HgCdGeSe4 (I-4) was studied in r2SCAN+rVV10, averaged at 300 K, where its mean hole effective mass mh* equals 0.69 mₑ.
Within r2SCAN, averaged at 300 K, LiTiON (Pmmn) is found to have a mean hole effective mass mh* of 0.39 mₑ.
CuHgAlSe3 (Cm) was studied in a calculation of effective masses (r2SCAN on HSE06's structure, without spin-orbit coupling), where its mean hole effective mass mh* equals 0.65 mₑ, its DOS effective mass of electrons mde equals 0.08 mₑ, its electron effective mass in the lightest direction equals 0.07 mₑ, its electron effective mass in the heaviest direction equals 0.11 mₑ, its CB to CB+1 separation ΔE at the CBM k-point equals 2.03 eV and its valence-band DOS effective mass equals 2.37 mₑ.
Within r2SCAN, averaged at 300 K, CsGaSe2 (C2/c) is found to have a mean hole effective mass mh* of 2.13 mₑ.
SrP3 (C2/m) was studied in r2SCAN, averaged at 300 K, where its mean hole effective mass mh* equals 0.62 mₑ.
Within r2SCAN+U+rVV10, averaged at 300 K, Cr2O3 (R-3c) is found to have a mean hole effective mass mh* of 5.32 mₑ.
Within r2SCAN+rVV10, averaged at 300 K, CdSiP2 chalcopyrite is found to have a mean hole effective mass mh* of 0.44 mₑ. In experiments on it, the hole mass is 0.7 m_e (chalcopyrite).
Within r2SCAN+rVV10, averaged at 300 K, Ge2SiH (P1) is found to have a mean hole effective mass mh* of 0.46 mₑ.
Within r2SCAN, averaged at 300 K, La4AuO4I3 (Amm2) is found to have a mean hole effective mass mh* of 3.62 mₑ.
GaSeCl (Pca2_1) was studied in a calculation of effective masses (r2SCAN on HSE06+D3's structure, without spin-orbit coupling), where its mean hole effective mass mh* equals 1.77 mₑ, its DOS effective mass of electrons mde equals 0.42 mₑ, its electron effective mass in the lightest direction equals 0.35 mₑ, its electron effective mass in the heaviest direction equals 0.50 mₑ, its CB to CB+1 separation ΔE at the CBM k-point equals 0.45 eV and its valence-band DOS effective mass equals 4.07 mₑ.
HgCdO2 (R-3m) was studied in r2SCAN+rVV10, averaged at 300 K, where its mean hole effective mass mh* equals 1.25 mₑ.
Within r2SCAN, averaged at 300 K, TlBiS2 (P6_3/mmc) is found to have a mean hole effective mass mh* of 0.26 mₑ.
Within r2SCAN+rVV10, averaged at 300 K, hexagonal Rb3Bi is found to have a mean hole effective mass mh* of 2.53 mₑ.
Within r2SCAN, averaged at 300 K, As2Te3 (P2_1/c) is found to have a mean hole effective mass mh* of 0.68 mₑ. As measured, it has a hole mass of 0.5 m_e (monoclinic, density-of-states).
Ge6HBr5 (P3m1) was studied in r2SCAN, averaged at 300 K, where its mean hole effective mass mh* equals 0.52 mₑ.
Within r2SCAN, averaged at 300 K, Ag2ZnSiO4 (Pc) is found to have a mean hole effective mass mh* of 4.84 mₑ.